With Stillinger-Weber (force field), we obtain for Zn2CdHgS3Se [Amm2] (+0.75% biaxial strain in the (100) plane) a softest optical mode frequency at q = 0 (negative if unstable) of 60.60 cm-1. Calculations on KNaLiP [R3m] with PET-OMat-S (machine-learned potential) yield a softest optical mode frequency at q = 0 (negative if unstable) of 92.02 cm-1, an average κ<sub>L</sub> at 300 K of 1.173 W m⁻¹ K⁻¹, a lattice thermal conductivity κ<sub>⊥</sub> (normal to c) at 300 K of 1.417 W m⁻¹ K⁻¹, a lattice thermal conductivity parallel to c (300 K) of 0.685 W m⁻¹ K⁻¹ and an average lattice thermal conductivity of the isotopically pure crystal at 300 K of 1.174 W m⁻¹ K⁻¹. Calculations on Ag<sub>2</sub>CdGeTe<sub>2</sub>Se<sub>2</sub> [C2] with r2SCAN yield a softest optical mode frequency at q = 0 (negative if unstable) of 28.00 cm-1. With HSE06, we obtain for RuSi [Pnma] a softest optical mode frequency at q = 0 (negative if unstable) of 124.7 cm-1. Calculations on L12 TiPt<sub>3</sub> (ε_[111] = -1%, uniaxial) with r2SCAN yield a softest optical mode frequency at q = 0 (negative if unstable) of 99.25 cm-1. Calculations on MgYIr2Ga2 [P-3m1] (+1% biaxial strain in the (0001) plane) with HSE06 yield a softest optical mode frequency at q = 0 (negative if unstable) of 76.34 cm-1. Calculations on RbAuF<sub>6</sub> [R-3] with r2SCAN yield a softest optical mode frequency at q = 0 (negative if unstable) of 73.62 cm-1, a one-third of the trace of the high-frequency dielectric tensor of 2.450, a n<sub>∞</sub> (orientational average) of 1.565 and a signed birefringence (n<sub>ε</sub> − n<sub>ω</sub>) of 0.029. Calculations on Al2STe2 [Imm2] with HSE06 yield a softest optical mode frequency at q = 0 (negative if unstable) of 77.01 cm-1. Calculations on Cd2Si2PSbAs2 [C2] with PET-MAD-S 1.6 (machine-learned potential) yield a softest optical mode frequency at q = 0 (negative if unstable) of 48.99 cm-1. With r2SCAN, we obtain for Hf<sub>3</sub>ZrSn<sub>2</sub> [P-4m2] (-0.5% (001) biaxial strain) a softest optical mode frequency at q = 0 (negative if unstable) of 62.33 cm-1. With GAM, we obtain for LiInTe<sub>2</sub> [P-3m1] a softest optical mode frequency at q = 0 (negative if unstable) of 56.56 cm-1. Calculations on ZrAuZn<sub>2</sub> [Fm-3m] with PBEsol yield a softest optical mode frequency at q = 0 (negative if unstable) of 99.86 cm-1 and an electron mean free path (EMFP) at 300 K of 3.540 nm. With PET-OMat-S (machine-learned potential), we obtain for Hf<sub>2</sub>Sn [I4/mcm] a softest optical mode frequency at q = 0 (negative if unstable) of 33.93 cm-1. With r2SCAN, we obtain for Cu<sub>3</sub>InC [Pm-3m] (remark: doubtful) a softest optical mode frequency at q = 0 (negative if unstable) of 40.01 cm-1. With HISS, we obtain for AlPd<sub>3</sub> [Pm-3m] a softest optical mode frequency at q = 0 (negative if unstable) of 120.2 cm-1. With SevenNet-0 (machine-learned potential), we obtain for Ga<sub>4</sub>NAs<sub>3</sub> [Amm2] a softest optical mode frequency at q = 0 (negative if unstable) of 23.46 cm-1. With PET-OMat-S (machine-learned potential), we obtain for YAg2Zn2 [I4/mmm] a softest optical mode frequency at q = 0 (negative if unstable) of 85.89 cm-1. Calculations on MgLaScCd [F-43m] (ε_[100] = +1%, uniaxial) with SevenNet-0 (machine-learned potential) yield a softest optical mode frequency at q = 0 (negative if unstable) of 76.99 cm-1. With PET-OMAD-S (machine-learned potential), we obtain for Ti<sub>3</sub>Bi [Pm-3n] a softest optical mode frequency at q = 0 (negative if unstable) of 70.33 cm-1. Calculations on Pt<sub>5</sub>S<sub>3</sub>Se<sub>5</sub>Te<sub>2</sub> [P3m1] (-2% (0001) biaxial strain) with r²SCAN+D3(BJ) yield a softest optical mode frequency at q = 0 (negative if unstable) of 11.78 cm-1. With HSE06, we obtain for BaHgIn<sub>3</sub> [I-4m2] a softest optical mode frequency at q = 0 (negative if unstable) of 27.88 cm-1. With HSE06, we obtain for CuTi<sub>2</sub>As<sub>3</sub> [P-4m2] (at the lattice parameters of CuHf<sub>2</sub>As<sub>3</sub>) a softest optical mode frequency at q = 0 (negative if unstable) of 60.20 cm-1. With r²SCAN+D3(BJ), we obtain for AsFCl2 [Cm, #8] (at 4.5 GPa) a softest optical mode frequency at q = 0 (negative if unstable) of 91.73 cm-1. With PBEsol, we obtain for MgZn2Te3 [P-3m1] a softest optical mode frequency at q = 0 (negative if unstable) of -35.66 cm-1.